## O-site N near the a-Al2O3/a-InGaZn4O7 interface, 2.2 Å into the amorphous InGaZn4O7 from interface 1, at a site bonded to 4 Zn, Fermi level at the VBM of amorphous InGaZn4O7, against N2 molecules and O2 molecules
HSE06 results
remark: one site in one model; includes a wider rearrangement of the stack; not converged with the cell's size; not checked against measurements
formation energy of the +3 charge state: 0.76 eV
formation energy of the +2 charge state: 1.97 eV

## N* on Si-terminated TaSi2(10-12) pre-covered with 7.9 Si nm⁻², 1.53 nm² cell
r²SCAN+rVV10//rev-vdW-DF2 results
remark: the same calculation in rev-vdW-DF2 missed its lab check on clean surfaces; the surface itself rearranges
ΔE_form (ref. NH3(g) and H2(g)): -0.20 eV
ΔΔE_ads vs. clean surface (positive = weaker binding): 0.24 eV